Q: What does PBE give for Nb$_{4}$Os$_{7}$Si$_{6}$ (space group Im-3m)?
A: The net magnetic moment is 0.00 μB/atom.